Simulation summary

monoclinic HfO₂ (P2₁/c, #14), Y replacing Hf next to Cu at an interstitial site, charge 0
functional: r2SCAN
Bader partial charge q on one hafnium atom lying 3.0 Å from the defect center: 2.58 e
Bader partial charge q on one oxygen atom lying 3.1 Å from the defect center: -1.37 e
Bader partial charge q on one oxygen atom lying 3.2 Å from the defect center: -1.29 e
O QTAIM charge (single atom, 3.3 Å from the defect centre, lower-valued of 2 site types there): -1.36 e
Bader charge on a single O atom at 3.3 Å from the defect centre, the higher of 2 distinct values there: -1.30 e
mean QTAIM charge q(O) of 2 atoms 3.7 Å from the centre of the defect: -1.37 e